Calculated properties

PBE+U predicts that wurtzite zinc oxide (space group No. 186) (uniaxial strain ∥ [11̄00]: +1.6%) has a strain energy Es of 1.094 meV atom⁻¹ and an applied uniaxial stress (σ > 0 for tension) of 2.139 GPa.
EAM (force field) gives ordered W₀.₅Mo₀.₅ (space group No. 47) (ε_biax = -3% in the (100) plane) a strain energy Es of 47.68 meV atom⁻¹ and a mean in-plane stress σ∥ (positive = tensile) of -15.94 GPa.
PBEsol gives Ti₅Ge₃ (space group No. 193) (-3% (112̄0) biaxial strain, out-of-plane dimension fixed) (remark: doubtful) a strain energy Es of 34.68 meV atom⁻¹.
PBEsol predicts that MgZnGeO4 (space group Imma) (+2% uniaxial strain along [100]) has a strain energy Es of 2.820 meV atom⁻¹ and an applied uniaxial stress (σ > 0 for tension) of 4.337 GPa.
PBE gives a freestanding sheet of lanthanum tritelluride (LaTe₃) (under an in-plane biaxial strain of -0.5%) a strain energy Es of 0.517 meV atom⁻¹ and an average in-plane stress σ2D (+ tensile, − compressive) of -0.866 N/m.
PBE gives PbCdPt₂Ce₂ (space group No. 8) (ε_biax = +4.5% in the (001) plane) (remark: doubtful) a strain energy Es of 30.17 meV atom⁻¹.
PBE predicts that γ-Zn₈Cu₅ (ε_biax = -0.5% in the (001) plane) has a strain energy Es of 0.476 meV atom⁻¹ and a mean in-plane stress σ∥ (positive = tensile) of -1.004 GPa.
MACE-MPA-0 (machine-learned potential) predicts that NaP2BiSe6 (space group P21) (-1% biaxial strain in the (001) plane) has a strain energy Es of 0.439 meV atom⁻¹ and a mean in-plane stress σ∥ (positive = tensile) of -0.264 GPa.
PET-MAD-S 1.6 (machine-learned potential) predicts that TaTi4C5 (space group R-3m) (+1.5% biaxial strain in the (0001) plane, other dimensions held) has a strain energy Es of 8.253 meV atom⁻¹ and a mean in-plane stress σ∥ (positive = tensile) of 8.285 GPa.
PBE predicts that InGa3O6 (space group Cm) (+1.5% biaxial strain in the (001) plane) has a strain energy Es of 4.287 meV atom⁻¹ and a mean in-plane stress σ∥ (positive = tensile) of 4.073 GPa.
PBE gives PbCdS2 (space group Cm) (-2.25% uniaxial strain along [001], other dimensions held) a strain energy Es of 3.599 meV atom⁻¹ and an applied uniaxial stress (σ > 0 for tension) of -2.135 GPa.
SevenNet-l3i5 (machine-learned potential) gives a sheet of NbSnSe2Te2 (+4.8% biaxial strain in its plane) a strain energy Es of 23.10 meV atom⁻¹ and an average in-plane stress σ2D (+ tensile, − compressive) of 1.442 N/m.
PBE predicts that HInO2 (space group Pmn21) (-3.6% biaxial strain in the (001) plane) has a strain energy Es of 19.84 meV atom⁻¹ and a mean in-plane stress σ∥ (positive = tensile) of -8.594 GPa.
PET-MAD-S 1.6 (machine-learned potential) gives lithium niobate (LiNbO₃) (space group No. 14) (uniaxial strain ∥ [010]: +3%) a strain energy Es of 3.327 meV atom⁻¹ and an applied uniaxial stress (σ > 0 for tension) of 3.168 GPa.
CHGNet 0.3.0 (machine-learned potential) gives Al₂Ga₂N₃As (space group No. 156) (uniaxial ε_[112̄0] = +2%, ε⊥ = 0) (remark: doubtful: it relaxed to a cell whose proportions differ from the given one's by over 8%) a strain energy Es of 2.656 meV atom⁻¹ and an applied uniaxial stress (σ > 0 for tension) of 3.270 GPa.
PET-OMAD-S+D3(BJ) (machine-learned potential) predicts that Cd₂AsCl (space group No. 156) (ε_biax = -1.2% in the (0001) plane) has a strain energy Es of 2.331 meV atom⁻¹ and a mean in-plane stress σ∥ (positive = tensile) of -1.177 GPa.